{"formula": "NbW₂B₆", "sg": "R3̄m, #166", "xc": "DFT (PBEsol)", "electronic density of states near the Fermi level (within about 0.4 eV) [states/eV per atom]": 0.349, "energy relative to the composition-weighted average of NbB₂ and WB₂ in their P6/mmm forms [meV per atom]": -19.54}
{"formula": "ScNbSi", "sg": "P4/nmm, #129", "case": "(100) facet, d_slab = 9.6 Å", "xc": "r2SCAN meta-GGA", "work function [eV]": 3.73}
{"formula": "InGa₂AlAs₄", "sg": "C2/m, #12", "xc": "r2SCAN meta-GGA", "electronic density of states near the Fermi level (within about 0.4 eV) [states/eV per atom]": 0.344}
{"formula": "KSrSb", "sg": "P63/mmc", "xc": "HISS", "computed minimum direct energy gap [eV]": 1.351}